Computed values

1. amorphous SiO₂ with a surface Si-CH₃ density of 4.1 nm⁻², etch step (*O)3Si(CH3) + HF(g) + NH3(g) → (*O)3SiF + CH4(g) + NH3(g) (HF replacing CH3, with NH3 as the proton's relay), initial coordination shell of the reacting Si: 3 O at 1.61, 1.64 and 1.66 Å plus 1 C at 1.84 Å, scissile bond 1.84 Å, supercell area 1.45 nm²: r2SCAN+rVV10 (remark: one patch of a glass that a learned potential made; one site of one small amorphous model; the saddle covers only a later part of the step) vibrational zero-point correction to ΔE‡ with respect to the pre-reaction adsorption complex -0.04 eV, ΔZPE (separated reactants → TS) 0.12 eV
2. clean Cu(111), dicarbonyl(methylcyclopentadienyl)(nitrosyl)molybdenum adsorbed, 0.88 nm² supercell: transition-state theory on optB88-vdW//r2SCAN+rVV10 (remark: not checked against measurements) activation energy for molecular desorption from the Arrhenius equation at 250 °C 0.75 eV, log10 of the molecular desorption rate constant in s⁻¹ at 150 °C 9.4, log10 of the molecular desorption rate constant in s⁻¹ at 250 °C 11.1, log10 of the molecular desorption rate constant in s⁻¹ at 350 °C 12.3, log10 of the molecular desorption rate constant in s⁻¹ at 450 °C 13.1
3. amorphous In-Ga-Zn oxide (In:Ga:Zn = 2:2:1), O atom (of a hydroxyl; neighbours In at 2.09 Å (which has 5 O), In at 2.28 Å (6 O); H at 0.977 Å; 0.98 Å from the defect) at interstitial H (charge +1; as a hydroxyl; nearest metals In at 2.4 Å, In at 2.6 Å, Ga at 2.7 Å, In at 3.1 Å and In at 3.3 Å): DFT (r2SCAN) (remark: such values missed their lab check; a learned potential made the glass; includes a lasting rearrangement of the glass; the sign means little, as η is near 1) ¹⁷O QCC (C_Q) 5.63 MHz, electric field gradient asymmetry parameter 0.84
4. InN, substitutional Cl on the N site: DD-RSH-CAM nearest-neighbour Cl–In distance, charge state +2 2.57 Å, off-centre displacement of the Cl atom at charge +2 0.08 Å
5. amorphous HfO₂ surface bearing 6.7 OH groups per nm², reaction MoO2Cl2 → MoO2Cl* + Cl* at a full inhibitor layer of acetylacetone (enol) (bound by Hacac + OH* → C5H7O2* + H2O; 3.3 per nm²), 1.19 nm² supercell: optB88-vdW//r2SCAN+rVV10 (remark: not checked against measurements; a surface atom is drawn up, over an unknown barrier; one patch of a glass that a learned potential made) ΔE, separated reactants → adsorbed products -0.40 eV
6. Ga-doped wurtzite AlN with Ga on 83.3% of cation sites, σ = 0, Ga₄₀Al₈N₄₈ SQS (one configuration), homogeneous P reversal, wurtzite → h-BN-like → inverted wurtzite: DFT (r2SCAN) (remark: not checked against measurements) ferroelectric switching barrier 469.8 meV per formula unit, energy of the switched state relative to the initial state, with the dopant sites unchanged 0.0 meV per formula unit
7. a-SiO₂/a-InGaZnO₄ interface with a nearby oxygen vacancy, 6.3 Å into the amorphous InGaZnO4 from interface 2, total charge +2, reaction: H in the O vacancy + H on a nearby anion → the vacancy + H2: hybrid DFT (HSE06) (remark: one path at one site in one model; the end is hardly a minimum; not checked against measurements) Ea,rev 0.03 eV
8. low-density non-crystalline InGaZnO₄ (mass density 5.53 g/cm³), In atom (neighbours O at 2.06, 2.07, 2.12, 2.22, 2.37 and 2.42 Å; nearest metal Zn at 2.96 Å; 4.57 Å from the defect) at an O vacancy (charge +1; the missing O was bonded to 3 In and 1 Ga; nearest metals In at 1.7 Å, Ga at 2.0 Å, In at 2.5 Å, In at 2.5 Å and Zn at 3.3 Å): HSE06 on r2SCAN geometries (remark: not checked against measurements; a learned potential made the glass; this method's Ga and In couplings were 30 to 70% too small in two measured radicals; the isotropic part lacks core polarization; this form is never the stable one in HSE06) ¹¹⁵In Fermi contact hyperfine coupling 62.1 MHz, principal hyperfine parameter Aii of ¹¹⁵In (smallest in magnitude) 60.6 MHz, ¹¹⁵In hyperfine interaction along the principal axis of second-strongest coupling 61.1 MHz, largest-magnitude eigenvalue of the In-115 hyperfine matrix 64.7 MHz
9. gaseous In(py)Br3, from the crystal with space group Pbca, 8 formula units per primitive cell: rev-vdW-DF2 dipole moment magnitude 8.64 D, smallest harmonic vibrational wavenumber ν̃_min 10 cm⁻¹, d_avg(In–Br) 2.501 Å, d_avg(In–N) 2.288 Å
10. Al (Fm3̄m), held under 2 GPa of isotropic tension: DFT (PBEsol) cell parameter a 4.050 Å [expt.: Al (Fm-3m) at ambient pressure: a = 4.05 Å]
11. capture of a free electron by vapor-phase PH₂(NCO) with dissociation to PH₂⁻ + NCO: B2GP-PLYP-D3(BJ)//ωB97X-D3(BJ) (remark: not checked against measurements) thermochemical threshold Eth(0 K) 2.52 eV
12. the gas-phase ion-pair formation e⁻ + BMe(NMe2) → BMe⁺ + NMe2⁻ + e⁻: r2SCAN-D4//ωB97X-D3(BJ) (remark: not checked against measurements) thermochemical threshold Eth(0 K) 12.28 eV
13. Pca2_1 ZrO₂ (111) slab in vacuum (5 cation layers), polar axis [001], H₂O-covered surfaces (2 H₂O/46 Å² each): r2SCAN+rVV10 (remark: not checked against measurements; it may have no barrier to the lower form; only metastable) mean metal–OH distance for OH bonded to 2 metal atoms at the negative polar face 2.14 Å, mean q_Bader of OH bound to 2 cations (P− surface) -0.69 e
14. *CH₂CH + *O → *CH₂C + *OH on Ir(211): harmonic transition-state theory on optB88-vdW//rev-vdW-DF2 (remark: the same calculation in rev-vdW-DF2 missed its lab check on barriers) lg(kf/s⁻¹) at 200 °C, site-normalised, unit coverages -4.2, lg(kf/s⁻¹) at 300 °C, site-normalised, unit coverages -1.2, lg(kf/s⁻¹) at 400 °C, site-normalised, unit coverages 0.8, log10 of the reverse rate coefficient in s⁻¹ per surface site at 300 °C, for unit coverages of the reacting species 0.4
15. product complex for the gas-phase ligand-exchange reaction RhCl₃ + AlH₃ → RhHCl₂ + AlH₂Cl, calculated as a singlet: r2SCAN-D4//ωB97X-D3(BJ) (remark: not checked against measurements; a ground state's spin is unsure) 298 K enthalpy referenced to the isolated reactants -460.6 kJ/mol
16. pair of neutral Cu and Ru atoms in vacuum, lowest electronic state found, interaction energy divided by the bare nuclear Coulomb repulsion: scalar-relativistic r2SCAN (remark: not checked against measurements) V(r)/[Z₁Z₂e²/(4πε₀r)] at a separation of 2.2 Å -0.000236
17. cyclo[CCCH(O)CHCHCH]_ad → CCHCHCHCH(C)O_ad on the (101̄5) surface of Ru: harmonic transition-state theory on optB88-vdW//rev-vdW-DF2 (remark: the same calculation in rev-vdW-DF2 missed its lab check on barriers) log10(kf/s⁻¹) at 200 °C 5.9, log10(kf/s⁻¹) at 300 °C 7.1, log10(kf/s⁻¹) at 400 °C 8.0, 300 °C reverse rate constant, log10(k/s⁻¹) 3.5
18. gas-phase electron-impact dissociative ionization e + SeH(NH₂) → Se(NH₂)⁺ + H + 2e: ωB97M-V//ωB97X-D3(BJ) (remark: not checked against measurements; spin-contaminated) thermochemical threshold Eth(0 K) 11.31 eV
19. the reaction RuO(OH)* → RuO2* + H* on Ru/Si-terminated CsCl-type RuSi(110): harmonic transition-state theory on RPBE//rev-vdW-DF2 log10(kf/s⁻¹) at 200 °C 2.5, log10(kf/s⁻¹) at 300 °C 4.4, log10(kf/s⁻¹) at 400 °C 5.6
20. ZnS (F-43m), slip by 1/2[1-10] on (111), in the shuffle set, with 2×10²⁰ free electrons per cm³: LDA on r2SCAN geometries (remark: not checked against measurements) unstable stacking energy, atoms relaxed only perpendicular to the fault plane 971 mJ/m²
21. Ti:HfO₂ in the non-polar Pbcn phase, 18.8% Ti on cation sites, zero external stress, random alloy modelled by one Hf₂₆Ti₆O₆₄ SQS: HSE06 on r2SCAN+rVV10 geometries (remark: not checked against measurements) ΔE_HOMO relative to the polar Pca2_1 phase, aligned at the anions -0.34 eV, conduction band minimum relative to that of the polar Pca21 phase (aligned at the anions) 0.25 eV
22. clean α-Al₂O₃(0001) slab, surface Al atom (bonded to 6 O; 0.6 Å below the adsorbate-free surface's top heavy atom) beside intact adsorbed AlEt3, coverage = 0.73/nm2: HSE06 ΔSCF on r2SCAN+rVV10 geometries (remark: its lab check passed, but had no case like this; its calibration, in a metal, may not carry over; at best metastable, as a reacted form is lower) binding energy Eb of the aluminum 2p3/2 level with respect to the vacuum level of the surface without adsorbates (calibrated to one measured line) 78.62 eV
23. amorphous InGaZnO_x (In/Ga/Zn molar ratio 3/1/2), O atom (bonded to 2 In and 2 Zn at 1.94 to 2.27 Å), quenched sample no. 5, free of defects: HSE06 on r2SCAN geometries (remark: such values missed their lab check; a learned potential made the glass) ¹⁷O QCC (C_Q) 0.85 MHz
24. AlN(10-10), with one NH2 on each top Al and one H on each top N, band of the N-H stretch of hydrogen-bonded NH bonded to three Al (one mode per cell) at the reacting site after the step N-H* + MoO2Cl2 → N-MoO2Cl* + HCl, 0.9 nm² cell: DFT (PBEsol) (remark: the product may have lower forms) average length of the stretching bonds 1.052 Å